First-principles data

Na2Si2O5 glass, reaction Si-O + H2O → Si-OH + H-O of one molecule with one Si-O bond, avg. over 3 typical bond sites by r2SCAN on r2SCAN+rVV10 geometries (remark: the same calculation in r2SCAN+rVV10 missed its lab check on reaction energies; a learned potential made the glass; the search is unsure in glasses with a metal; at some sites the attacked bond doesn't fully break; at some sites it includes a lasting rearrangement of the glass) → reaction energy relative to the gas-phase molecule and the pristine glass (negative = exothermic) 0.19 eV
clean (0001) facet of Ru, reaction CoCp(CO)2 → Co(C5H5)(CO)* + CO* (CoCp(CO)2 = dicarbonyl(cyclopentadienyl)cobalt), 1.01 nm² supercell by RPBE//r2SCAN+rVV10 (remark: not checked against measurements) → E(adsorbed products) − E(separated reactants) -1.83 eV
elementary step CHCHCHCHCHC* → CHCHCHCHC* + CH* on Al-terminated γ-phase TiAl(110) by rev-vdW-DF2 (remark: not checked against measurements) → Δ_rE for separately adsorbed species -0.81 eV
the reaction CH3CO* → CH3C* + O* on Al-terminated RuAl(100) by rev-vdW-DF2 (remark: not checked against measurements) → Δ_rE for separately adsorbed species 0.18 eV
dissociation of adsorbed CH2NCH into adsorbed CH2NC and H on Ni/Si-terminated NiSi(010) (b < a < c setting) by rev-vdW-DF2 (remark: not checked against measurements) → Δ_rE for separately adsorbed species 0.38 eV
amorphous SiO2 with 4.1 OH/nm², reaction Mo(cht)(CO)3 → Mo(cht)(CO)2* + CO (Mo(cht)(CO)3 = tricarbonyl(cycloheptatriene)molybdenum) at a full inhibitor layer of butylphosphonic acid (bound by BuPO3H2 + OH* → PC4H10O3* + H2O; 3.4 per nm²), less one molecule per cell,, 1.45 nm² supercell by rev-vdW-DF2//r2SCAN+rVV10 (remark: not checked against measurements; a spectator ligand has slipped on or left its metal; one patch of a glass that a learned potential made; the slab has a lower form) → E(adsorbed products) − E(separated reactants) 1.54 eV, reaction energy between isolated reactants and isolated products 1.68 eV
AlN(0001) with co-adsorbed H on surrounding sites, reaction NH2* + H* → NH* + H2(g) (elimination from an adsorbed fragment; the group's H leaves with the other site's H) at two neighbouring top atoms (Al-NH2 and Al-H), 75% H coverage of the top-layer atoms, lateral cell area 1.00 nm² by ωB97M-V//r2SCAN+rVV10 (remark: not checked against measurements; the surface rearranged as it relaxed) → overall reaction energy, products separated 1.01 eV, reaction energy to the adsorbed products, before desorption 0.63 eV, energy required to desorb the gaseous product 0.38 eV
decomposition of adsorbed MoO2(C2H5)F to adsorbed MoO2F and adsorbed C2H5 on the Mo(110) surface by r2SCAN+rVV10//rev-vdW-DF2 (remark: this method puts whole depositions too far uphill) → Δ_rE for separately adsorbed species -0.56 eV
hydrogenated amorphous silicon carbonitride (SiCN:H) with 39% H (modelled as Si36N22C28H54), reaction Si-C + HF → Si-F + H-C of one molecule with one Si-C bond, at one 1.89 Å bond picked for a low product, with the attacked Si bonded to 1 H, 1 N and 2 C, and the leaving C to 1 H and 3 Si at angles of 90°, 110° and 146° to the bond by PBE0-D3(BJ) on r2SCAN+rVV10 geometries (remark: the same calculation in r2SCAN+rVV10 missed its lab check on reaction energies; the glass is a bond-switching model) → reaction energy relative to the gas-phase molecule and the pristine glass (negative = exothermic) -2.48 eV
amorphous Al2O3 with 7.2 OH/nm², reaction O-[C4H11Si]* + MoCl5 → O-MoCl4* + [C4H11Si]Cl at a full inhibitor layer of butylsilane (bound by SiH3(nBu) + H* → SiC4H11* + H2; 2.7 per nm²), 1.11 nm² supercell by HSE06-D3(BJ)//r2SCAN+rVV10 (remark: not checked against measurements; one patch of a glass that a learned potential made; the slab has a lower form) → E(adsorbed products) − E(separated reactants) -1.26 eV
2×1-reconstructed clean Si(001), reaction NH3(g) → NH2* + H* (dissociative adsorption; NH2 goes to the Si atom and H to the Ge atom) at neighbouring atoms of two dimers in one row (bare Si and bare Ge), 2.36 nm² surface cell by HSE06-D3(BJ)//r2SCAN+rVV10 (remark: not checked against measurements; a state with two lone dangling bonds may have a lower, spin-polarized form) → reaction energy ΔE, separated reactants → product -1.61 eV
Si(100)-(2×1), with one H on each dimer atom, etch step (*Si)SiH3 + H(g) → *Si• + SiH4(g) (H• breaking the last Si-Si back bond; once the site has reacted with 2 H2), 1.18 nm² cell by HSE06-D3(BJ)//r2SCAN+rVV10 with a ωB97M-V cluster correction (remark: not checked against measurements) → ΔE from separated reactants to adsorbed products, prior to desorption -1.62 eV
a-Si3N4 surface bearing 4.3 NH2 groups and 4.3 NH groups per nm², reaction N-H* + Ru(EtCp)2 → N-Ru(EtCp)* + EtCpH (Ru(EtCp)2 = bis(ethylcyclopentadienyl)ruthenium) at a full inhibitor layer of butylamine (bound by BuNH2 → C4H11N*; 1.7 per nm²), less one molecule per cell,, 1.16 nm² supercell by ωB97M-V//r2SCAN+rVV10 (remark: not checked against measurements; its edge-sharing tetrahedra may be unusually reactive; one patch of a glass that a learned potential made; the separated products may be too high; the slab has a lower form) → reaction energy between isolated reactants and isolated products 1.63 eV
non-crystalline RuO2 skin on Ru(0001) carrying 3.8 OH groups per nm² (native oxide of ruthenium, modelled), reaction Ru(tmm)(CO)3 → Ru(tmm)(CO)2* + CO (Ru(tmm)(CO)3 = tricarbonyl(trimethylenemethane)ruthenium), 1.57 nm² supercell by RPBE//r2SCAN+rVV10 (remark: not checked against measurements; its electronic state is in doubt; one patch of a glass that a learned potential made; other bonds change too) → reaction energy between isolated reactants and isolated products 1.40 eV
bare W(110), reaction Mo(NtBu)2(NMe2)2 → Mo(NtBu)(NMe2)2* + NtBu* (Mo(NtBu)2(NMe2)2 = bis(tert-butylimido)bis(dimethylamido)molybdenum), 1.48 nm² cell by rev-vdW-DF2//r2SCAN+rVV10 (remark: not checked against measurements; other bonds change too) → E(adsorbed products) − E(separated reactants) -6.01 eV
CH* + O* → OH* + C* on the Pt(111) surface by optB88-vdW//rev-vdW-DF2 (remark: not checked against measurements) → Δ_rE for separately adsorbed species 0.51 eV
HI_ads + O_ads → OH_ads + I_ads on silicon-terminated IrSi(011) (indexed with b < a < c) by optB88-vdW//rev-vdW-DF2 (remark: not checked against measurements) → Δ_rE for separately adsorbed species -2.41 eV
SiH3F* → SiH2F* + H* on the Si-terminated tetragonal WSi2(112) surface by r2SCAN+rVV10//rev-vdW-DF2 (remark: not checked against measurements) → Δ_rE for separately adsorbed species -1.29 eV
dissociation step Mo(NH2)Cl2(ad) → MoCl2(ad) + NH2(ad) on β-Mo2N(001) with mixed Mo/N termination by RPBE//rev-vdW-DF2 (remark: this method puts whole depositions too far uphill) → Δ_rE for separately adsorbed species 0.17 eV
surface reaction CH3N(CH3)CHCHN(CH3)CH3(ads) + O(ads) → CH3N(CH3)CHCN(CH3)CH3(ads) + OH(ads) on Co(0001) by RPBE//rev-vdW-DF2 (remark: not checked against measurements) → Δ_rE for separately adsorbed species -0.02 eV
the reaction RuCl4* + SiCl3* → RuCl3* + SiCl4* on Ru/Si-terminated CsCl-type RuSi(110) by rev-vdW-DF2 (remark: this method puts whole depositions too far uphill) → Δ_rE for separately adsorbed species 1.10 eV
reaction CH3NCCH2* → CH3NC* + CH2* on Si-terminated MnP-type RhSi(011) (axes b < a < c) by RPBE//rev-vdW-DF2 (remark: not checked against measurements) → Δ_rE for separately adsorbed species 0.92 eV
borophosphosilicate glass (Si28B6P4O75, B:P:Si = 3:2:14), reaction P=O + HF → P(F)-OH of one molecule with one P=O bond, avg. over 3 typical bond sites by r2SCAN on r2SCAN+rVV10 geometries (remark: the same calculation in r2SCAN+rVV10 missed its lab check on reaction energies; the glass is a bond-switching model) → reaction energy relative to the gas-phase molecule and the pristine glass (negative = exothermic) -0.12 eV
step with initial state CN* and final state C* + N* on Ir (211) by rev-vdW-DF2 (remark: not checked against measurements) → Δ_rE for separately adsorbed species -0.10 eV